DFT results

Q: What does r²SCAN+rVV10 give for the reaction Hf(NO3)4 → HfN4O12* (with its ring open) at a full inhibitor layer of acetic acid (bound by AcOH → C2H3O2* + ½ H2; 7.4 per nm²) on bare W(110) slab (1.48 nm² surface unit cell) (remark: an unconfirmed saddle; its electronic state is in doubt; other bonds change too; the inhibitors move aside, over an unknown barrier)?
A: The reacting N-O distance at the transition state is 1.43 Å, the reacting N-W distance at the transition state is 2.74 Å and the reacting O-W distance at the transition state is 2.19 Å.

Task: estimate the r²SCAN+rVV10 result for the reaction Mo(MeCp)(CO)2(NO) → O* + C8H7MoNO2* (Mo(MeCp)(CO)2(NO) = dicarbonyl(methylcyclopentadienyl)(nitrosyl)molybdenum) at a full inhibitor layer of acetylacetone (enol) (bound by Hacac → C5H7O2* + ½ H2; 3.4 per nm²) on bare TiN(100) (1.78 nm² cell).
Answer: reacting N-O distance at the transition state 1.64 Å, reacting N-Ti distance at the transition state 3.31 Å and reacting O-Ti distance at the transition state 1.77 Å